Calculated properties

- CoAg2Cu2 (space group I4/mmm), -1% biaxial strain in the (001) plane: DFT-PBEsol lattice strain Δd/d0 of the (001) planes 1.764 %
- RhLi2Ag2O4 (space group C2/m): SevenNet-l3i5 (machine-learned potential) (remark: without LO-TO splitting) highest phonon wavenumber at q = 0 (without LO–TO splitting) 609 cm⁻¹